formula  space group  case  theory  result
GaAl₃O₆ (gallium aluminum oxide)  R-3, rhombohedral  (0001) in-plane biaxial strain of +2%  DFT-PBE  a 5.027 angstrom; lattice constant c 13.57 angstrom; volumetric mass density 4.138 g cm⁻³; average distance from each atom to its closest neighbor 1.904 angstrom; smallest first-neighbour distance of aluminum 1.881 angstrom; first-shell Al bond distance (max.) 2.046 angstrom
Sb₄P₃I₃  Pm, monoclinic  1 GPa  DFT-PBEsol  a 11.47 angstrom; b 3.912 angstrom; lattice constant c 12.35 angstrom; volumetric mass density 5.765 g cm⁻³; average distance from each atom to its closest neighbor 2.755 angstrom; smallest first-neighbour distance of antimony 2.566 angstrom